Computed values

Formula, Case, Method, Remark, ²H C_Q [MHz], Asymmetry parameter η of the electric field gradient tensor
amorphous InGaZnO4 (cooled at 270 K/ps), "H atom (neighbours Zn at 1.78 Å (which has 3 O), Zn at 1.85 Å (5 O), In at 2.28 Å (5 O); nearest O at 2.83 and 2.92 Å) at an O vacancy holding one H (charge +1; as H on metal; the missing O was bonded to 2 In and 2 Zn; nearest metals Zn at 2.0 Å, Zn at 2.0 Å, In at 2.1 Å, Zn at 3.2 Å and Ga at 3.3 Å)", LAK on r2SCAN geometries, "such values missed their lab check, which had only other elements; a learned potential made the glass; includes a lasting rearrangement of the glass", 0.038, 0.66